compound	symmetry	case	functional	hydrogen adsorption energy calculated with the RPBE functional [eV]
Fe5Ge (11-20)	P-3m1, trigonal	slab: large	RPBE	-0.608